How well do first-principles methods describe SrSi2 (I41/amd)?

Density
- calculated, DFT (LDA): 3.69 g/cm³
- measured: 3.51 g/cm³ (α-ThSi2 type, high-pressure high-temperature synthesised form, X-ray diffraction)